| Compound | System | Method | Remark | Solute binding energy relative to a substitutional site in bulk TiSi2, negative if bound [eV] |
|---|---|---|---|---|
| titanium substituted for silicon at the (113) twin boundary in C54-structured TiSi2 | substituting for Si 2.0 Å from the boundary plane, one antisite atom per 0.72 nm², with a the shortest axis and c the longest | DFT-r2SCAN | not checked against measurements; the antisite atom relaxes over 1 Å off that site | -0.94 |